Calculated properties

binary-encounter-Bethe (BEB) theory on Hartree-Fock orbitals with an ωB97M-V threshold predicts that gaseous OEt (name: ethoxyl radical) (remark: not checked against measurements; a structure keeps a stray imaginary mode) has an ionization rate constant K_iz for Maxwellian electrons at T_e = 2 eV of 6.3e-17 m³/s, an ionization rate constant K_iz for Maxwellian electrons at T_e = 3 eV of 6.7e-16 m³/s, an ionization rate constant K_iz for Maxwellian electrons at T_e = 5 eV of 5.6e-15 m³/s and an ionization rate constant K_iz for Maxwellian electrons at T_e = 10 eV of 3.6e-14 m³/s.

harmonic transition-state theory on RPBE//rev-vdW-DF2 predicts that the reaction AlH3(N(CH3)3)* → AlH2(N(CH3)3)* + H* on Al/Ni-terminated NiAl(110) precovered with 8.5 CO per nm² (A = 0.94 nm²) (remark: the saddle has no imaginary mode on a rigid slab; the layer rearranges into a higher form than its reference, and a lower one may exist; may be too fast, as any rise to the separated fragments isn't counted) has a log10 of the reactive sticking probability at 300 °C, assuming no blocking by the layer of -18.4.

optB88-vdW//rev-vdW-DF2 predicts that the dissociation of SiH3N(C(CH3)(NCH(CH3)2))(CH(CH3)2)* into iPr-amd* and SiH3* on the Co(0001) surface (iPr-amd: N,N'-diisopropylacetamidinate) (remark: the same calculation in rev-vdW-DF2 missed its lab check; the path may rise further; it probably has a faster way to split; only an estimate, as no saddle converged; further bonds break past the saddle) has an E_a from the adsorbed reactant of 0.35 eV and an apparent activation barrier, referenced to the gas-phase reactant of -0.36 eV.

r2SCAN on r2SCAN+rVV10 geometries predicts that 2H-phase WS2 (P63/mmc) with 1% P-for-S substitution (dopant concentration 3.7×10²⁰ cm⁻³) (layered bulk, neutral dopants in a periodic supercell, undoped r2SCAN+rVV10 lattice parameters, without SOC) (remark: not checked against measurements) has a depth of the Fermi level below the VBM of 0.244 eV and a depth of E_F below the CB edge of 1.356 eV.

optB88-vdW//r2SCAN+rVV10 gives the reaction [C5H7O2]* + MoCp2H2 → H* + [C5H7O2]MoH(C5H5)2 (MoCp2H2 = bis(cyclopentadienyl)dihydridomolybdenum) at a full inhibitor layer of acetylacetone (enol) (bound by Hacac + NH2* → C5H7O2* + NH3; 3.4 per nm²), less one molecule per cell, on amorphous Si3N4, surface groups: 4.3 NH2/nm² + 4.3 NH/nm² (supercell area of 1.16 nm²) (remark: not checked against measurements; its edge-sharing tetrahedra may be unusually reactive; one patch of a glass that a learned potential made; the slab has a lower form) a final-state energy with products adsorbed, relative to reactants at infinite separation of -0.20 eV.

HSE06 predicts that C on O's site next to interstitial Li in monoclinic HfO2 (space group P21/c) (in its lowest form at each charge) (remark: the supercell may bias an open shell's anisotropy; not checked against measurements) has a strain derivative of the formation energy in charge state 0 under tensile biaxial strain in the (001) plane of -125 meV/% and a formation energy change per unit tensile strain under [100] uniaxial stress, defect charge 0 of -70 meV/%.

ωB97M-V/SMD//B3LYP-D4 gives cleavage of the Si–C bond in Si(OSiH3)(OH)2-CH3, a molecular model of low-k organosilicate glass, by aqueous HF (3 additional explicit water molecules, 1 M etchant, associative mechanism) (remark: this method missed its lab check) a ΔG‡(25 °C, largest rise from reactants or any earlier minimum) of 162.5 kJ mol⁻¹, a decadic logarithm of the Eyring–Polanyi rate per bond in s⁻¹ at 25 °C with etchant at 1 mol dm⁻³ of -15.7 and an Eyring log(k_2/M⁻¹ s⁻¹) per bond at 25 °C and infinite dilution of -15.7.

ωB97M-V//ωB97X-D3(BJ) gives the gas-phase dissociation Ga(vinyl)3⁺ → Ga(vinyl)2 + C2H3⁺ (remark: not checked against measurements) a reaction energy for dissociation at 0 K of 3.38 eV.